Nb2CAs MAX phase, (0001) biaxial strain, ε = -1.5% by LDA (VWN) -> density of electronic states g(E) within roughly 0.2 eV on either side of the Fermi level 0.381 states/eV per atom
Na-Bi compound NaBi (P4/mmm) by r²SCAN+SOC -> density of electronic states g(E) within roughly 0.2 eV on either side of the Fermi level 0.316 states/eV per atom, modulus of rigidity (Hill average) 12.25 GPa, Hill Young's modulus EH 32.15 GPa, elastic stiffness coefficient c11 51.30 GPa, elastic stiffness coefficient c12 22.30 GPa, elastic stiffness coefficient c13 14.87 GPa
Hf4C3N (Cmmm), +3% uniaxial strain along [100] by PBE -> density of electronic states g(E) within roughly 0.2 eV on either side of the Fermi level 0.166 states/eV per atom
Mg-Ag-Cd compound Mg2AgCd (Fm-3m), pressure: 2 GPa by PBE -> density of electronic states g(E) within roughly 0.2 eV on either side of the Fermi level 0.263 states/eV per atom, average band velocity magnitude at EF 13.00 10⁵ m/s